DFT results

Formula & Space group & Theory & Energy of formation [eV/atom] \\
\hline
Ba2HfTiS6 & Cm & r²SCAN+rVV10 & -2.04 \\
monoclinic potassium indium tin sulfide (KInSn$_{2}$S$_{6}$) & C2/m & r²SCAN+rVV10 & -0.78 \\
trigonal lithium cobalt sulfide (LiCoS$_{2}$) & P$\bar{3}$m1 & DFT (PBE) & -0.77 \\
tetragonal lanthanum gallium aluminum hydride (LaGaAlH) & I4$_{1}$md & r2SCAN meta-GGA & -0.66 \\